PBE+D3(BJ) gives ZrSnO4 (space group P-3m1) a unit-cell parameter a of 3.246 Å and a unit-cell edge length c of 9.136 Å.
r²SCAN predicts that Ga substituting for Si (site 5 of 5) in SiC (space group Cm) (1 in 15) has a unit-cell parameter a of 10.49 Å, a unit-cell parameter b of 3.045 Å, a unit-cell edge length c of 7.788 Å, a mean distance between the dopant and its 3 nearest neighbours of 2.001 Å and a relative change in volume per atom of 1.452 %.